compound, symmetry, system, theory, remark, result
RuAl, Pm-3m, "random distribution of interstitial nitrogen, 2.8 for every 100 atomic sites of the perfect crystal", GGA-PBEsol, -, density 7.98 g/cm³; volume change from the perfect crystal with as many sites (uncertain by 0.5 points or more) 1.6 %
tetragonal-phase Hf0.5Zr0.5O2 with space group P42/nmc, -, "in-plane lattice fixed to the polar phase's (101) plane at -3% biaxial strain, most stable orientation of this phase, one Hf16Zr16O64 special quasirandom structure", r²SCAN+rVV10, -, density 8.523 g/cm³; effective polar phonon frequency 235 cm-1
monoclinic (P21/c) Hf0.5Zr0.5O2 with Al on 9.38% of the cation sites and P on 9.38% of the cation sites, -, "stress-free, one quasi-random Hf13Zr13Al3P3O64 cell", r²SCAN+rVV10, -, density 7.133 g/cm³; effective polar phonon frequency 335 cm-1
"HfO2 in the tetragonal P42/nmc structure with Ca replacing 3.12% of the cations, charge-balanced by vacancies on 1.56% of the O sites", -, "in-plane lattice fixed to the polar phase's (111) plane at 0% biaxial strain, most stable orientation of this phase, one Hf31CaO63 special quasirandom structure", r²SCAN+rVV10, "the tetragonal cell is distorted, and is tetragonal only on average", density 10.282 g/cm³; effective polar phonon frequency 218 cm-1
TiSi2, Fddd, "random distribution of interstitial carbon, 11.9 for every 100 atomic sites of the perfect crystal", GGA-PBEsol, "a cell changed shape, which a film might not allow", density 4.18 g/cm³; volume change from the perfect crystal with as many sites (uncertain by 0.5 points or more) 4.0 %
CuAl2, I4/mcm, "random distribution of interstitial nitrogen, 11.9 for every 100 atomic sites of the perfect crystal", GGA-PBEsol, "a cell changed shape, which a film might not allow", density 4.46 g/cm³; volume change from the perfect crystal with as many sites (uncertain by 0.5 points or more) 5.2 %
m-phase ZrO2 (P21/c) containing aluminum at 6.25% and tantalum at 6.25% of all cations, -, "in-plane lattice fixed to the polar phase's (001) plane at 0% biaxial strain, most stable orientation of this phase, one Zr28Al2Ta2O64 special quasirandom structure", r²SCAN+rVV10, -, density 6.030 g/cm³; effective polar phonon frequency 343 cm-1
"Hf0.5Zr0.5O2 in the tetragonal P42/nmc structure with Al replacing 6.25% of the cations, charge-balanced by vacancies on 1.56% of the O sites", -, "in-plane lattice fixed to the polar phase's (001) plane at -1% biaxial strain, most stable orientation of this phase, one Hf15Zr15Al2O63 special quasirandom structure", r²SCAN+rVV10, -, density 8.104 g/cm³; effective polar phonon frequency 181 cm-1
Ru, P63/mmc, "P randomly substituted for Ru, 6.2 for every 100 atomic sites of the perfect crystal", GGA-PBEsol, -, density 12.2 g/cm³; volume change from the perfect crystal with as many sites (uncertain by 0.5 points or more) -0.5 %
polar orthorhombic (Pca21) HfO2, -, (111) film at +2% biaxial strain, r²SCAN+rVV10, -, density 10.316 g/cm³; effective polar phonon frequency 289 cm-1
"P42/nmc-phase Hf0.5Zr0.5O2 with 6.25% Y cation substitution, charge-compensated by vacancies on 1.56% of O sites, plus uncompensated vacancies on another 3.12% of O sites", -, "fully relaxed Hf15Zr15Y2O61 supercell, one special quasi-random structure", r²SCAN+rVV10, -, density 8.103 g/cm³; effective polar phonon frequency 221 cm-1
O-deficient orthorhombic Pca2_1 Hf0.75Zr0.25O2 with uncompensated vacancies on 6.25% of the O sites, -, "fully relaxed Hf24Zr8O60 supercell, one special quasi-random structure", r²SCAN+rVV10, -, density 9.383 g/cm³; effective polar phonon frequency 316 cm-1
Ta2N, P-3m1, "Cl randomly substituted for N, N-site fraction 36%, overall site fraction 12.1/100", GGA-PBEsol, "the lattice partly rebuilt itself on relaxing; a cell changed shape, which a film might not allow; not fully relaxed", density 14.5 g/cm³; volume change from the perfect crystal with as many sites (uncertain by 0.5 points or more) 11.4 %
IrAl, Pm-3m, "Cl randomly substituted for Ir, Ir-site fraction 6%, overall site fraction 2.8/100", GGA-PBEsol, many defects may have changed form on relaxing, density 12.9 g/cm³; volume change from the perfect crystal with as many sites (uncertain by 0.5 points or more) 1.5 %
amorphous W2N, -, -, r²SCAN, not checked against measurements; a learned potential made the glass, density 16.05 g/cm³; rough bulk modulus 280 GPa
solid Ti(C13H14)(OMe)(Me) (C13H14 has SMILES CC(C)(c1ccc[cH-]1)c1ccc[cH-]1), -, "molecular crystal, space group P21/c, Z = 4 in the primitive cell, hypothetical structure based on the Zr analogue", rev-vdW-DF2, -, density 1.382 g/cm³; lattice constant along the unique axis 14.187 Å
wurtzite AlN co-doped with Ca (16.7% of cation sites) and Si (16.7% of cation sites), -, "(0001) film, -2% epitaxial strain, one Al32Ca8Si8N48 SQS supercell", r²SCAN+rVV10, -, density 3.326 g/cm³; effective polar phonon frequency (perpendicular to c) 622 cm-1; effective polar phonon frequency (along c) 532 cm-1
tetragonal P42/nmc ZrO2 with Si substituting 6.25% of the cations, -, "in-plane lattice fixed to the polar phase's (001) plane at -2% biaxial strain, most stable orientation of this phase, one Zr30Si2O64 special quasirandom structure", r²SCAN+rVV10, -, density 6.031 g/cm³; effective polar phonon frequency 256 cm-1
"ZrO2 in the tetragonal P42/nmc structure with Ga replacing 6.25% of the cations, charge-balanced by vacancies on 1.56% of the O sites", -, "in-plane lattice fixed to the polar phase's (001) plane at -3% biaxial strain, most stable orientation of this phase, one Zr30Ga2O63 special quasirandom structure", r²SCAN+rVV10, -, density 6.151 g/cm³; effective polar phonon frequency 246 cm-1
Hf0.5Zr0.5O2 (polar orthorhombic Pca2₁) doped with La on 6.25% of the cation sublattice and charge-balanced by vacancies on 1.56% of O sites, -, "fully relaxed Hf15Zr15La2O63 supercell, one special quasi-random structure", r²SCAN+rVV10, -, density 8.097 g/cm³; effective polar phonon frequency 296 cm-1
P21/c ZrO2 with 12.5% of the cations replaced by Ti, -, "in-plane lattice fixed to the polar phase's (111) plane at -2% biaxial strain, most stable orientation of this phase, one Zr28Ti4O64 special quasirandom structure", r²SCAN+rVV10, the monoclinic phase is strongly distorted, density 5.710 g/cm³; effective polar phonon frequency 296 cm-1
"Hf0.5Zr0.5O2 in the tetragonal P42/nmc structure with Fe replacing 6.25% of the cations, charge-balanced by vacancies on 1.56% of the O sites", -, "fully relaxed Hf15Zr15Fe2O63 supercell, one special quasi-random structure", r²SCAN+rVV10, -, density 8.066 g/cm³
Hf0.5Zr0.5O2 (polar orthorhombic Pca2₁) doped with Sb on 12.5% of the cation sublattice and charge-balanced by vacancies on 3.12% of O sites, -, "fully relaxed Hf14Zr14Sb4O62 supercell, one special quasi-random structure", r²SCAN+rVV10, -, density 7.935 g/cm³; effective polar phonon frequency 272 cm-1
tetragonal (P42/nmc) ZrO2 co-doped with 12.5 at.% Gd and 12.5 at.% Ta (cation basis), -, "fully relaxed Zr24Gd4Ta4O64 supercell, one special quasi-random structure", r²SCAN+rVV10, -, density 6.925 g/cm³; effective polar phonon frequency 239 cm-1
"La-doped ferroelectric orthorhombic HfO2 (Pca2_1) with 12.5% of the cations substituted, the dopants clustered on neighboring sites and charge-compensating vacancies on 3.12% of the O sites", -, Hf28La4O62 cell at its equilibrium lattice parameters, r²SCAN+rVV10, the polar phase is strongly distorted, density 9.799 g/cm³; effective polar phonon frequency 257 cm-1
wurtzite GaN co-doped with Zn (4.17% of cation sites) and Zr (4.17% of cation sites), -, "fully relaxed Ga44Zn2Zr2N48 supercell, one special quasi-random structure", r²SCAN+rVV10, -, density 6.101 g/cm³; effective polar phonon frequency (perpendicular to c) 546 cm-1; effective polar phonon frequency (along c) 516 cm-1
W5Si3, I4/mcm, "anti-site disordering, long-range order parameter S = 0.76, with 1 fully ordered and 0 fully disordered", GGA-PBEsol, -, density 14.4 g/cm³; volume change from the perfect crystal with as many sites (uncertain by 0.5 points or more) 2.3 %
Al3Sc, Pm-3m, "random distribution of interstitial oxygen, 12.0 for every 100 atomic sites of the perfect crystal", GGA-PBEsol, -, density 3.06 g/cm³; volume change from the perfect crystal with as many sites (uncertain by 0.5 points or more) 7.1 %
solid In(C6H14NS)2Cl (C6H14NS has SMILES CN(C)CC(C)(C)[S-]), -, "molecular lattice, space group P212121, primitive-cell Z = 4", rev-vdW-DF2, -, density 1.556 g/cm³; shortest lattice constant 10.587 Å; middle lattice constant 11.033 Å; longest lattice constant 15.157 Å
polar orthorhombic (Pca21) ZrO2 with La on 6.25% of the cation sites and Nb on 6.25% of the cation sites, -, "(001) film at +2% biaxial strain, one quasi-random Zr28La2Nb2O64 cell", r²SCAN+rVV10, -, density 5.906 g/cm³; effective polar phonon frequency 264 cm-1
"w-GaN:(Be,O) with Be substituting 4.17% of cations and O substituting 4.17% of anions", -, "fully relaxed Ga46Be2N46O2 supercell, one special quasi-random structure", r²SCAN+rVV10, -, density 6.042 g/cm³; effective polar phonon frequency (perpendicular to c) 529 cm-1; effective polar phonon frequency (along c) 527 cm-1
Ir, Fm-3m, "Al randomly substituted for Ir, 2.9 for every 100 atomic sites of the perfect crystal", GGA-PBEsol, -, density 22.1 g/cm³; volume change from the perfect crystal with as many sites (uncertain by 0.5 points or more) -0.1 %